crystal	space group	method	E_f [eV/atom]
InRe3N6	#155	r²SCAN	-0.1
KPt2ZnGa2	#129	r2SCAN+rVV10	-0.5